DFT results

HSEsol run on CdNa₂Te₂ (space group P4̄m2) finished: net magnetic moment = 0.00 μB per atom
r2SCAN+U run on CrPdAgF₆ (space group P4₂nm) finished: largest altermagnetic splitting = 0.11 eV, mean altermagnetic splitting = 0.020 eV, lead of the best altermagnetic order over the best other = 2.6 meV per magnetic atom
hybrid DFT (HSE06) run on SnCdK₂ (space group Cmcm) finished: calculated least direct gap = 0.61 eV
DFT (r2SCAN) run on Ca2MgP2 (space group Ibam) finished: density = 2.34 g/cm³, energy above competing phases = 49 meV/atom, cohesive energy = 3.73 eV/atom
LDA against the same mixture run on Ti₄O₅ (space group I4/m), compare: mixture finished: energy in LDA above the mixture of its competing phases = 13 meV per atom
hybrid DFT (HSE06) run on KLi₂O₃H₃ (space group Ama2) finished: calculated band gap = 6.68 eV
DFT-PBEsol run on LiBC₃ (space group Cmmm) finished: volume = 8.6 Å³ per atom
hybrid DFT (HSE06) run on TiRbF₄ (space group P4/mmm) finished: largest atomic moment = 0.70 μB, magnetisation = 0.00 T, lead of parallel spins over the best other order = -23 meV per magnetic atom
a study of an altermagnet's splitting in HSE06 (with r2SCAN's k-mesh correction) run on FeNiS₄ (space group P2₁/c) (remark: from a coarse k-mesh) finished: mean altermagnetic splitting in HSE06 = 0.047 eV
r2SCAN+rVV10 run on MnLiP (space group Imma) finished: volume = 15.9 Å³ per atom
r2SCAN+U run on FeSr₂O₃ (space group Immm) finished: largest atomic moment = 3.36 μB, magnetisation = 0.00 T, lead of parallel spins over the best other order = -80 meV per magnetic atom [lab value: FeSr2O3 (phase not stated): ordered moment 3.1 μB (for Fe)]
hybrid DFT (HSE06) run on CoIrS3 (space group Pna21) finished: calculated band gap = 1.11 eV
hybrid DFT (HSE06) run on PdK₂Te₂ (space group Immm) finished: energy above competing phases = -24 meV/atom
hybrid DFT (HSE06) run on ZrSrO₃ (space group Cmcm) finished: calculated band gap = 5.09 eV
DFT (r2SCAN) run on Mn₂MgCa₂As₂O₂ (space group R3̄m) finished: density = 4.56 g/cm³, energy above competing phases = 388 meV/atom, cohesive energy = 4.14 eV/atom, states at Fermi level = 0.16 per eV per atom
DFT (r2SCAN) run on Tc₂TaZr (space group Fm3̄m) finished: formation energy = -0.49 eV per atom
DFT-PBE run on GdRb₃Cs₄O₅ (space group R3) finished: density = 4.19 g/cm³, energy above competing phases = 62 meV/atom, cohesive energy = 3.29 eV/atom
r2SCAN+U run on CsTlV2F6 (space group P-6m2) finished: density = 5.27 g/cm³, energy above competing phases = 111 meV/atom
DFT (r2SCAN) run on Tl₂Y (space group I4₁/amd) finished: density = 10.29 g/cm³, energy above competing phases = 11 meV/atom, cohesive energy = 3.13 eV/atom, states at Fermi level = 0.58 per eV per atom
hybrid DFT (HSE06) run on Mn₂OCl₂ (space group Fdd2) finished: net magnetic moment = 0.00 μB per atom
DFT (HSE06) run on FeMnO₃ (space group P1̄), start: HSE06 finished: band gap of the HSE06 run from which G0W0 starts = 2.00 eV
r2SCAN+rVV10 run on YAgTe2 (space group P3m1) finished: density = 5.99 g/cm³, energy above competing phases = 31 meV/atom, cohesive energy = 4.18 eV/atom [lab value: density 6.6 g/cm³ (trigonal, CuScS2 type, X-ray)]
DFT (r2SCAN) run on InCo₂Zr₂ (space group P4/mbm), without spin polarization finished: bulk modulus = 144 GPa
r2SCAN+rVV10 run on Eu₂AtF₃ (space group P3̄m1) finished: volume = 20.1 Å³ per atom